DFT results

## Cd1 Hg2 S1 Te2 (space group Imm2), (100) surface plane, d_slab = 8.9 Å
SCAN+rVV10 results
ionization potential: 5.28 eV